We ran r²SCAN0 on a neutral Sc vacancy (V(Sc)) (site 3 of 3) in ordered Sc0.625In0.375N [#38] (periodic cell with 32 atoms) (remark: doubtful: the cells may be in different spin or electronic states, so their differences needn't come from the stated change) and found that its theoretical largest energy gap near the Fermi level is 2.297 eV, its net spin magnetic moment per cell is 1 Bohr magnetons and its largest on-site spin moment is 0.357 Bohr magnetons.
We ran HSE06+D3(BJ) on Pb substituting for Sb (next to 6 Se) in Sb2Se2Te [R3m] (1 in 14) and found that its theoretical largest energy gap near the Fermi level is 0.622 eV and its theoretical energy gap between occupied and unoccupied states is 0.000 eV.
We ran DFT-HSE06 on a (0 0 1) slab of TaNb2W8 [#12] (film thickness 13.7 Å) and found that its density of states within about 0.2 eV of the Fermi energy is 0.515 states/eV per atom.
When Nb3VS12 [#1] is calculated with rev-vdW-DF2, the V/N is 19 A^3/atom.